{"compound": "the aqueous cleavage of the Si-Si bond of SiH2F-SiH3 (a cluster model of silicon) by water (helped by NH3)", "system": "3 further explicit waters, etchant at 1 mol/L, associative path", "method": "r2SCAN-D4/SMD//B3LYP-D4", "remark": "this method missed its lab check", "ΔG‡ at 25 °C (maximum rise in G from the reactants or any prior minimum) [kJ mol⁻¹]": 36.7, "lg(k/s⁻¹) per bond from Eyring theory at 25 °C and c(etchant) = 1 mol/L": 6.4}
{"compound": "Al(CH3)3 adsorbed on the Ru(10-15) surface precovered with 7.4 × 10^14 CH3/cm²", "system": "1.35 nm² cell", "method": "rev-vdW-DF2", "remark": "this method missed its lab check on clean surfaces; a bond is so stretched that an adsorbate may be little more than its pieces; the layer rearranges into a higher form than its reference, and a lower one may exist; an adsorbed state may be short-lived", "ΔE_ads (negative for stable adsorption) [eV]": -1.17}